* hydroxylated (101) face of α-cristobalite SiO2 with 4.9 OH nm⁻² present as single silanols, band of the bend of OH bonded to Si (the lower in wavenumber of 2 such; one mode per cell) at the reacting site after the step O-Ru(C5H5)* + H2O + H2O → O-Ru(OH)* + CpH + H2O (earlier: RuCp2 binds at O-H and loses Cp as CpH), cell area 1.6 nm²: GGA-PBEsol (remark: not checked against measurements; the product may have lower forms) IR intensity per cell with the field normal to the surface 12 km/mol